Calculated properties

Bis(cyclopentadienyl)dimethylhafnium adsorbed on a full inhibitor layer of bis(dimethylamino)dimethylsilane (bound by SiMe2(NMe2)2 → SiC6H17N2* + ½ H2; 1.9 per nm²), less one molecule per cell, on clean Ru(0001) (1.57 nm² cell) was studied in optB88-vdW//r²SCAN+rVV10 (remark: not checked against measurements), where its molecular adsorption energy (negative if bound) equals -1.22 eV.
Triisobutylaluminium adsorbed on a full inhibitor layer of aniline (bound by aniline → C6H6N* + ½ H2; 5.4 per nm²) on bare Cu(111) (1.48 nm² cell) was studied in optB88-vdW//r²SCAN+rVV10 (remark: not checked against measurements), where its molecular adsorption energy (negative if bound) equals -0.94 eV.
Within HSE06-D3(BJ)//r²SCAN+rVV10, (ethylcyclopentadienyl)(pyrrolyl)ruthenium adsorbed on a full inhibitor layer of (dimethylamino)trimethylsilane (bound by SiMe3(NMe2) + H* → SiC3H9* + C2H7N; 2.8 per nm²), less one molecule per cell, on amorphous SiO2 with 4.1 OH/nm² (1.45 nm² cell) (remark: not checked against measurements; one patch of a glass that a learned potential made; the slab has a lower form) is found to have a molecular adsorption energy (negative if bound) of -0.78 eV.
Tetrakis(ethylmethylamido)hafnium adsorbed on 4H-SiC(0001):H (one Si–H bond per topmost Si) (1.56 nm² cell) was studied in ωB97M-V//r²SCAN+rVV10 (remark: not checked against measurements; on the hexagonally stacked one of this polytype's two terraces), where its molecular adsorption energy (negative if bound) equals -0.81 eV.
Tetrakis(dimethylamido)hafnium adsorbed on a full inhibitor layer of butanethiol (bound by BuSH + OH* → C4H9S* + H2O; 3.8 per nm²), less one molecule per cell, on amorphous RuO2 film on Ru(0001) bearing 3.8 OH/nm² (model of the native oxide on Ru) (1.57 nm² cell) was studied in r²SCAN+rVV10 (remark: not checked against measurements; includes a rearrangement of the surface; its electronic state is in doubt; one patch of a glass that a learned potential made; the reference layer relaxed to a lower form), where its molecular adsorption energy (negative if bound) equals -1.23 eV.
Within optB88-vdW//r²SCAN+rVV10, H2O adsorbed on a full inhibitor layer of butyltrihydroxysilane (bound by Si(nBu)(OH)3 + NH2* → SiC4H11O3* + NH3; 3.4 per nm²) on amorphous Si3N4 with 4.3 NH2 and 4.3 NH per nm² (1.16 nm² cell) (remark: r2SCAN+rVV10 missed its lab check on layers' densities and losses; one patch of a glass that a learned potential made; the slab has a lower form) is found to have a molecular adsorption energy (negative if bound) of -0.55 eV.
Within rev-vdW-DF2//r²SCAN+rVV10, tricarbonyl(trimethylenemethane)ruthenium adsorbed on a full inhibitor layer of octylphosphonic acid (bound by OctPO3H2 → PC8H18O3* + ½ H2; 5.0 per nm²) on TiN(100) (clean surface) (1.78 nm² cell) (remark: not checked against measurements) is found to have a molecular adsorption energy (negative if bound) of -0.31 eV.
Within rev-vdW-DF2//r²SCAN+rVV10, tetrakis(dimethylamido)hafnium adsorbed on a full inhibitor layer of CF3C2H4SH (bound by CF3C2H4SH + OH* → C3H4SF3* + H2O; 3.3 per nm²), less one molecule per cell, on amorphous HfO2 with 6.7 OH/nm² (1.19 nm² cell) (remark: not checked against measurements; one patch of a glass that a learned potential made) is found to have a molecular adsorption energy (negative if bound) of -0.59 eV.